compound	case	theory	remark	¹¹⁵In NQCC (C_Q) [MHz]	EFG tensor asymmetry
a-InGaZnO4 at a low density of 5.24 g/cm³	In atom (bonded to 5 O at 2.05 to 2.38 Å), defect-free, quenched sample 2	DFT-r2SCAN	such values missed their lab check, which had only other elements; a learned potential made the glass	-228	0.40